When tetragonal Rh12Fe3Cr (space group P4/mmm) is calculated with DFT (r2SCAN), the volume is 14 Å^3/atom.